{"formula": "Σ3 (112)[1-10] symmetric tilt GB of CsCl-prototype IrAl", "case": "tension ⊥ GB, T = 0 K, fixed lateral cell, 40-site bicrystal, min. width 4.2 Å, GB–GB distance 12 Å, E_cut 450 eV, ε vs. clean bicrystal length, tension > 0", "xc": "PBEsol", "remark": "not fully relaxed", "axial stress at an applied strain of 14.25% [GPa]": 20.6, "axial stress at an applied strain of 15% [GPa]": 17.9}
{"formula": "perfect crystal of hcp Ru", "case": "uniaxial tensile strain perpendicular to (10-11) at 0 K, no Poisson contraction or shear, minimal cell precluding slip, positive in tension", "xc": "r2SCAN", "axial stress at an applied strain of 18% [GPa]": 47.4, "axial stress at an applied strain of 18.75% [GPa]": 47.4, "axial stress at an applied strain of 19.5% [GPa]": 47.3, "axial stress at an applied strain of 21% [GPa]": 46.9, "axial stress at an applied strain of 24% [GPa]": 45.1, "axial stress at an applied strain of 27% [GPa]": 42.6}
{"formula": "undoped Σ9 (221)[1-10] symmetric-tilt GB of fcc Ag", "case": "tension ⊥ GB, T = 0 K, fixed lateral cell, 80-site bicrystal, min. width 5.8 Å, GB–GB distance 14 Å, E_cut 450 eV, ε vs. clean bicrystal length, tension > 0", "xc": "PBEsol", "remark": "a rearranged structure's, as it has already given way in part", "axial stress at an applied strain of 12% [GPa]": 8.4, "axial stress at an applied strain of 15% [GPa]": 9.1, "axial stress at an applied strain of 16.5% [GPa]": 9.6, "axial stress at an applied strain of 17.25% [GPa]": 9.8}
{"formula": "fcc Cu Σ5(310)[001] symmetric tilt grain boundary with substitutional Ag", "case": "1 Ag atom per 0.20 nm² of GB, loaded normal to the GB at 0 K, lateral dimensions fixed, 40-site bicrystal, minimum width 3.6 Å, GB spacing 12 Å, strain relative to the clean bicrystal length, tension positive", "xc": "RPBE", "axial stress at an applied strain of 0% [GPa]": -1.1, "axial stress at an applied strain of 3% [GPa]": 2.9, "axial stress at an applied strain of 6% [GPa]": 6.2, "axial stress at an applied strain of 9% [GPa]": 8.6, "axial stress at an applied strain of 12% [GPa]": 10.8, "axial stress at an applied strain of 15% [GPa]": 12.3}